* Sc2PdSb3 [P-4m2], +1.5% biaxial strain in the (001) plane, other dimensions held: optB88-vdW near-Fermi-level density of states (DOS, window half-width ≈ 0.2 eV) 0.666 states/eV per atom
* Ti6IrBi [#200], external pressure of 6 GPa: PBEsol+SOC (remark: doubtful: the average over energy may be far from the value at the Fermi level itself, and can even change the other way) near-Fermi-level density of states (DOS, window half-width ≈ 0.2 eV) 1.080 states/eV per atom
* Fe2Ru4InGa [#123]: DFT-LDA near-Fermi-level density of states (DOS, window half-width ≈ 0.2 eV) 0.948 states/eV per atom, spin polarization near the Fermi level 37.53 %, largest atomic spin magnetic moment 2.792 μB
* gamma′-Pt3Al, -1% (111) biaxial strain: DFT (PBEsol) near-Fermi-level density of states (DOS, window half-width ≈ 0.2 eV) 0.640 states/eV per atom, mean Fermi speed 3.916 10⁵ m/s, energy relative to the unstrained structure 4.981 meV atom⁻¹, half-trace of the in-plane stress tensor (compression negative) -5.068 GPa